r2SCAN meta-GGA run on Zr4NbGa3 (space group I4/mcm) finished: net magnetization = 0.0 μB per atom
r2SCAN meta-GGA run on monoclinic AgIr3Ba4 (space group Pm) finished: Ir–Ir nearest-neighbor distance = 2.42 Å, closest Ir–Ag contact distance = 2.77 Å, closest Ba–Ir contact distance = 3.12 Å
r2SCAN+rVV10 run on orthorhombic Ra5Se4S (space group Immm) finished: formation energy = -2.3 eV atom⁻¹
r2SCAN meta-GGA run on trigonal Ir2Sc3 (space group P-3m1) finished: cell volume per atom = 19 Å³/atom
r2SCAN meta-GGA run on orthorhombic InScMnS3 (space group Pnma) finished: mean Bader effective charge Q_B of Mn = 1.14 e, mean Bader effective charge Q_B of Sc = 1.86 e, mean Bader effective charge Q_B of In = 0.66 e, mean Bader effective charge Q_B of S = -1.22 e
r2SCAN+U run on triclinic FeLi8O6 (space group P-1) finished: conduction-band effective mass = 5.60 m₀
r2SCAN+U run on Mg14NiVO16 (space group P4/mmm) finished: nickel 3d occupation number per atom = 8.2, normalized first moment of the occupied Ni 3d projected density of states about the VBM = -5.07 eV, vanadium 3d occupation number per atom = 3.6, normalized first moment of the occupied V 3d projected density of states about the VBM = -1.10 eV, oxygen 2p occupation number per atom = 5.5, normalized first moment of the occupied O 2p projected density of states about the VBM = -4.97 eV
r2SCAN meta-GGA run on tetragonal ZnCrZr2 (space group P4/mmm) finished: unscreened plasma energy of the conduction electrons = 3.42 eV, minimum unscreened ħω_p over polarizations = 2.55 eV, energy of the lowest plasmon mode = 16.11 eV, solar absorptance at zero transmittance = 45 %, light transmittance τ_v of a 10 nm layer = 21 %, width of the energy range where the principal components of Re ε differ in sign = 0.00 eV